{"compound": "monoclinic zirconium(IV) oxide", "space_group": "P21/c", "system": "Sr_Zr–Ta_Zr complex, charge -2, spin 1/2, about C1 symmetry, nucleus: Zr with 7 O at 2.06 to 2.27 Å, 3.42 Å from the atom with the most spin", "method": "DD-PBE0 on HSE06 geometries", "remark": "hardly checked against measurements for such a metal; the isotropic part lacks core polarization", "axial hyperfine parameter b of ⁹¹Zr (defined by A∥ = a + 2b) [MHz]": 0.53}
{"compound": "hafnium zirconate (HfZrO4)", "space_group": "Pc", "system": "Al_Zr–Ti_Hf complex, polar orthorhombic phase, Hf and Zr in alternate (001) planes, charge 0, spin 1/2, about C1 symmetry, nucleus: Zr with 7 O at 2.03 to 2.46 Å, 2.46 Å from the atom with the most spin", "method": "DD-PBE0 on HSE06 geometries", "remark": "a lower, rearranged state exists; the isotropic part lacks core polarization", "axial hyperfine parameter b of ⁹¹Zr (defined by A∥ = a + 2b) [MHz]": -0.20}